Simulation summary

| Crystal | System | Method | Remark | Result |
|---|---|---|---|---|
| polar orthorhombic (Pca21) ZrO2 with Sr on 3.12% of the cation sites and compensating vacancies on 1.56% of the O sites | clamped to the polar phase's (111) plane at -1% biaxial strain, in its own lowest orientation, one quasi-random Zr31SrO63 cell | r²SCAN+rVV10 | - | mean Bader charge of Sr 1.59 e; mean Bader charge of Zr 2.68 e; mean Bader charge of O -1.35 e |
| Hf0.5Zr0.5O2 in the tetragonal P42/nmc structure with Sr replacing 3.12% of the cations, charge-balanced by vacancies on 1.56% of the O sites | lattice-matched to the polar phase's (111) plane under -3% biaxial strain, own minimum-energy orientation, cation disorder from a single Zr16Hf15SrO63 SQS | r²SCAN+rVV10 | the tetragonal cell is distorted, and is tetragonal only on average | mean Bader charge of Sr 1.59 e; mean Bader charge of Hf 2.72 e; mean Bader charge of Zr 2.68 e; mean Bader charge of O -1.35 e |